First-principles data

O vacancy with added N near the amorphous SiO2/amorphous InGaZnO4 interface, 0.7 Å into the amorphous InGaZnO4 from interface 2 by TASK (remark: one site in one model; shallow levels aren't counted) -> stable charge state q at EF = EV (amorphous InGaZnO4) 2 e, stable charge state at the CBM of amorphous InGaZnO4 -1 e
O-site N near the a-Al2O3/a-InGaZnO4 interface, 6.5 Å into the amorphous InGaZnO4 from interface 1 by HSE06 (remark: one site in one model; shallow levels aren't counted; includes a wider rearrangement of the stack) -> stable charge state q at EF = EV (amorphous InGaZnO4) 4 e, stable charge state at the CBM of amorphous InGaZnO4 -1 e